Simulation summary

[HSE] oxygen vacancy (V_O) close to the interface between amorphous ZrO₂ and amorphous Al₂O₃, distance to interface 2 = 3.1 Å, in a-ZrO₂, Zr coordination number 2 (remark: one site in one model; a lower structure may be missing; this method missed its lab check): vertical level above valence band of amorphous ZrO2 (charge +2 to +1) = 4.97 eV, relaxation energy after the vertical transition (charge +2 to +1) = 0.98 eV, vertical level above valence band of amorphous ZrO2 (charge +1 to +2) = 2.57 eV, relaxation energy after the vertical transition (charge +1 to +2) = 1.43 eV, mass-weighted displacement ΔQ between the charge states (+2/+1) = 3.6 amu^½ Å
[HSE] hydrogen interstitial near the heterointerface of an amorphous ZrO₂ film on amorphous SiO₂, depth of 0.8 Å in amorphous SiO₂ from interface 1, 1 O neighbor(s) in charge state +1, 1 Zr neighbor(s) in charge state -1 (remark: one site in one model; a metastable level; includes a wider rearrangement of the stack; the H stays a proton, with its electrons on the stack's own atoms; not converged with the cell's size; this method missed its lab check; includes rebonding): vertical level above valence band of amorphous ZrO2 (charge -1 to 0) = 0.11 eV, relaxation energy after the vertical transition (charge -1 to 0) = 2.54 eV, mass-weighted displacement ΔQ between the charge states (0/-1) = 25.5 amu^½ Å